aqueous conversion of [PbCl(H2O)3]⁺ (distorted seesaw, singlet) to [PbCl(H2O)2]⁺ (trigonal pyramidal, singlet), balancing H2O in the liquid state
functional: PBE0-D3(BJ)/SMD//B3LYP-D4 with no outer waters
remark: not checked against measurements
standard Gibbs energy change at 25 °C: -2.1 kJ/mol

gas-phase dissociative electron attachment e⁻ + Ge(tBu)Cl3 → Ge(tBu)Cl2 + Cl⁻
functional: B2GP-PLYP-D3(BJ)//ωB97X-D3(BJ)
remark: not checked against measurements
thermochemical threshold energy at 0 K: 0.48 eV

wurtzite AlN alloyed with In at 16.7% of the cation sites, (0001) thin film under +2% biaxial strain, one quasirandom Al40In8N48 supercell, monodomain state
functional: r²SCAN+rVV10
remark: this method missed its lab check
piezoelectric constant d33,f of a clamped film (along its normal): 5.60 pm/V

a Si dangling bond (backed by two O and one Si) near the interface of SiO2 on Si(110), 1.4 Å into the amorphous SiO2 from interface 1, total charge +1, reaction: Si-H → bare Si + H in a nearby bond
functional: DFT-r2SCAN
remark: one path at one site in one model; the same calculation in HSE06 missed its lab check
reverse barrier: 0.51 eV